A Ga atom (neighbours O at 1.84, 1.86, 1.87 and 1.89 Å; nearest metal Zn at 3.05 Å) in amorphous InGaZnO4 of low density (5.53 g/cm³) (defect-free, quenched sample 6) was studied in r²SCAN (remark: not checked against measurements; a learned potential made the glass), where its initial-state Ga 1s binding-energy shift (relative to its element's mean in the defect-free film) equals 0.21 eV.
the aqueous cleavage of the Y-O bond of YF2(H2O)-OY(OH)2(H2O) (a cluster model of Y2O3) by HF with H3O⁺ (3 further explicit waters, etchant at 1 mol/L, its parts already together, a path on which the metal first binds the new group) was studied in LC-ωPBE-D3(BJ)/SMD//B3LYP-D4 (remark: this method missed its lab check; the metal has fewer neighbors than in many solids, so may react far more easily than its film; the metal may hold too few waters; ωB97M-V's barriers on metals are below measured ones; forms with a further bridge, which can be much lower, were left out), where its Gibbs energy barrier at 25 °C (largest rise from the reactants or any minimum reached first) equals 38.1 kJ/mol and its log10 of the Eyring rate per bond in s⁻¹ (25 °C, 1 mol/L of preassociated etchant) equals 6.1.
An O atom (bonded to 1 In and 2 Ga; 2.97 Å from the defect) at an O vacancy (charge +2; the missing O was bonded to 3 Ga; nearest metals Ga at 2.0 Å, Ga at 2.1 Å, Ga at 2.5 Å, In at 3.0 Å and Ga at 3.3 Å) in amorphous In-Ga oxide (In:Ga = 1:5) was studied in LAK on r2SCAN geometries (remark: such values missed their lab check; a learned potential made the glass; the sign means little, as η is near 1), where its quadrupole coupling C_Q of ¹⁷O equals 4.89 MHz.
CH₃CC(ads) → CH₂CC(ads) + H(ads) on Al-terminated Al₃Ti(110) was studied in RPBE//rev-vdW-DF2 (remark: not checked against measurements), where its reaction energy (each species adsorbed separately) equals 0.38 eV.
Al on Zr's site next to a vacancy of O in monoclinic ZrO2 in P21/c (in its lowest form at each charge) was studied in r²SCAN (remark: not checked against measurements), where its lowest principal value of the elastic dipole (positive if it expands the crystal) (charge -1, Fermi level at the valence band top) equals -14.1 eV, its middle principal value of the elastic dipole (positive if it expands the crystal) (charge -1, Fermi level at the valence band top) equals -3.9 eV and its highest principal value of the elastic dipole (positive if it expands the crystal) (charge -1, Fermi level at the valence band top) equals -1.4 eV.
Within r2SCAN-D4/SMD//B3LYP-D4, the aqueous cleavage of the Si-H bond of Si(OSiH3)(SiH3)2-H (a cluster model of silicon's native oxide) by HF (3 further explicit waters, etchant at 1 mol/L, associative path) (remark: this method missed its lab check) is found to have a Gibbs energy of the reactant complex relative to the separated reactants (25 °C) of 30.7 kJ/mol, a Gibbs energy of the first transition state relative to the separated reactants (Si-F forms and 2 H transfers, 25 °C) of 47.2 kJ/mol, a Gibbs energy of the intermediate relative to the separated reactants (adduct, 25 °C) of 43.4 kJ/mol, a Gibbs energy of the second transition state relative to the separated reactants (Si-H breaks and H transfer, 25 °C) of 57.1 kJ/mol and a Gibbs energy of the product complex relative to the separated reactants (25 °C) of -49.2 kJ/mol.
An O atom (neighbours In at 2.08 Å (which has 4 O), In at 2.19 Å (4 O), In at 2.24 Å (5 O), In at 2.29 Å (7 O); 2.55 Å from the defect) at an O vacancy (charge 0; the missing O was bonded to 3 In; nearest metals In at 1.8 Å, In at 1.8 Å, In at 2.5 Å, In at 3.4 Å and In at 3.7 Å) in a-In₂O₃ was studied in r²SCAN (remark: not checked against measurements; a learned potential made the glass; with the core hole its sign may differ), where its initial-state O 1s binding-energy shift (relative to its element's mean in the defect-free film) equals 0.64 eV and its initial-state O 1s binding-energy shift (relative to the same atom without the defect) equals 0.42 eV.
The etch step *OH + *OH → *O + H2O(g) (H2O forming from OH and a neighbouring OH; once the site has reacted with 2 HBr) on adsorbate-free amorphous HfO₂ (1.19 nm² cell) was studied in r2SCAN+rVV10 (remark: one patch of a glass that a learned potential made; the initial surface may have a lower form), where its zero-point correction to the activation barrier equals -0.12 eV and its zero-point correction to the reaction energy (to the separated products) equals -0.11 eV.
the reaction Rh(EtCp)(chd)* → Rh(cyclo[CH2CHCHCHCHCH])(EtCp)* + H* on Rh(111) (chd: 1,3-cyclohexadiene) was studied in RPBE//rev-vdW-DF2 (remark: this method puts whole depositions too far uphill), where its reaction energy (each species adsorbed separately) equals -0.92 eV.
The reaction O-H* + Hf(NEtMe)4 → O-Hf(NEtMe)3* + HNEtMe (first ligand exchange) on Si(100)-(2×1) with one OH and one H per dimer, all OH on the same side of the dimer row (1.18 nm² cell) was studied in RPBE//r2SCAN+rVV10 (remark: not checked against measurements; crowded by its periodic images), where its adsorption energy before reaction (negative if bound) equals 0.87 eV.
The reaction Si-H + H2O → Si-OH + H2 of one molecule with one Si-H bond in hydrogenated amorphous SiCN with 21 atomic percent hydrogen (simulated as Si₄₆N₃₂C₂₆H₂₈) (at one 1.49 Å bond picked for a low transition state, with the attacked Si bonded to 1 H, 1 N and 2 C, and the leaving H to 1 Si, with the molecule beside it, before it reacts) was studied in r2SCAN+rVV10 (remark: the glass is a bond-switching model), where its distance from the attacked Si to the leaving H equals 1.49 Å, its distance from the attacked Si to the molecule's O equals 5.19 Å, its distance from the molecule's O to the transferred H equals 0.97 Å and its distance from the leaving H to the transferred H equals 3.72 Å.
Within rev-vdW-DF2, the splitting of CHNH* into CH* and NH* on the Mo₃Si(110) surface with silicon as the outermost layer (remark: not checked against measurements) is found to have a reaction energy (each species adsorbed separately) of -0.34 eV.
Within r²SCAN, tetragonal (P42/nmc) ZrO₂ co-doped with 6.25 at.% La and 6.25 at.% Nb (cation basis) (clamped to the polar phase's (001) plane at -2% biaxial strain, in its own lowest orientation, one quasi-random Zr28La2Nb2O64 cell) (remark: the same calculation in r2SCAN+rVV10 missed its lab check) is found to have a mean static permittivity (at fixed strain) of 45.0, a static permittivity normal to the film (at fixed strain, with its fourfold axis along the film's normal) of 21.2, a lowest principal static permittivity (at fixed strain) of 21.2, a middle principal static permittivity (at fixed strain) of 53.3 and a highest principal static permittivity (at fixed strain) of 60.4.
a single Ir adatom on bare TiN(111), ending in Ti was studied in RPBE (remark: the same calculation in r2SCAN+rVV10 missed its lab check on metal adatoms; the program warned about an electronic state; the slab's magnetism may be an artefact), where its adsorption energy from the free atom (negative if bound) equals -7.228 eV.
Within B3LYP-D4/C-PCM with no outer waters, [Cr(C₂H₈N₂)(H₂O)₄]³⁺(aq) (octahedral, quartet, ligand bound by 2 amine N; ligand, in any protonation state: ethylenediamine) is found to have a highest harmonic wavenumber of 3792 cm-1.
Within PBEsol on r2SCAN+rVV10 geometries, perovskite-type SrTiO₃ in which lanthanum replaces 1 of the strontium atoms and gallium replaces 1 of the titanium atoms in 8 formula units (one quasi-random cell, stress-free, space group P1, pseudocubic axes a ≤ b ≤ c) (remark: not checked against measurements; its symmetry isn't settled) is found to have a mean Born effective charge of Ti along a of 6.85 e, a mean Born effective charge of Ti along b of 6.89 e, a mean Born effective charge of Ti along c of 6.90 e, a mean Born effective charge of Ga along a of 4.24 e, a mean Born effective charge of Ga along b of 4.18 e and a mean Born effective charge of Ga along c of 4.18 e.